Calculated properties

Crystal	Space group	Theory	Bulk modulus K [GPa]
ordered Na1.5Li0.5Te	P-4m2	SevenNet-l3i5+D3(BJ) (machine-learned potential)	18
Ag1 Cd2 Ga1 Te4	Pmn2_1	PBEsol	44
ordered Ga0.8In0.2As	I-4m2	PET-OMAD-S (machine-learned potential)	61
Al2 La6 O1	Fm-3m	HSE06	45
ordered BeSnP1.5As0.5	C2	PBEsol	75
Ti2GeN	R-3m	HSE06	179
Lu1 S3 Sc2	P-3m1	PBEsol	110
ordered MoS1.75Te0.25	R3m	PBEsol	71
Al4 Lu1 Y3	Im-3m	HSE06	64
Ba5 Ca1 Mg3 Sr3	Cmm2	PBEsol	14
Be1 Cu2 Sn1 Te4	I-4	PET-OMat-S (machine-learned potential)	49
Al7 Ti1	P2/m	PBEsol	94